amorphous InGaZnO4 cooled from the melt at 270 K/ps, 12 O atoms (those within 4 Å of the defect) at an O vacancy holding one H (charge +1; as H on metal; the missing O was bonded to 2 In, 1 Ga and 1 Zn; nearest metals Ga at 1.8 Å, In at 2.2 Å, In at 2.3 Å, Zn at 2.4 Å and In at 3.6 Å)
functional: r2SCAN meta-GGA
remark: not checked against measurements; a learned potential made the glass; without the cell's charged background, about 0.2 eV higher per unit of positive charge
mean initial-state O 1s binding-energy shift (relative to the same atoms without the defect): 0.24 eV